Computed values

Task: estimate the HSE03 result for Bi2Sb2S3Se3 (space group R3m) (external pressure of 1 GPa).
Answer: computed band gap 0.51 eV

Task: estimate the HSEsol result for GaSc2BN4 (space group Pm) (keeping the GaAl2BN4 lattice).
Answer: computed E_g^dir 3.853 eV

Q: What does PET-MAD-S 1.6+D3(BJ) (machine-learned potential) give for ZrS2 (zirconium sulfide) (space group P2_1/c)?
A: The E_form is -1.85 eV/atom.
Experiment gives ZrS2 (hexagonal, P-3m1) a formation enthalpy of -577.4 kJ/mol (298 K).

Q: What does DFT (LDA) give for Cd2ZnS3 (cadmium zinc sulfide) (space group P3m1)?
A: The bulk modulus is 69 GPa.

Q: What does DFT (LDA) give for full-Heusler CrCo2Al?
A: The electronic DOS in a window of about ±0.2 eV centered on the Fermi energy is 1.030 states/eV per atom, the average v_F is 1.219 10⁵ m/s, the spin polarization near the Fermi level is 98.43 % and the largest local spin magnetic moment μ_spin is 1.564 Bohr magnetons.

Task: estimate the PBE+D3(BJ) result for BAlPBi (space group R3m) (at 4 GPa).
Answer: electronic DOS in a window of about ±0.2 eV centered on the Fermi energy 0.310 states/eV per atom and average v_F 9.464 10⁵ m/s

Task: estimate the DFT-HSE06 result for In3GaP2As2 (space group R3m).
Answer: computed band gap 0.61 eV

Q: What does PET-OMat-S (machine-learned potential) give for γ''-FeN (+0.8% uniaxial deformation along [110]) (remark: without LO-TO splitting)?
A: The ω_max(Γ) is 608 cm-1.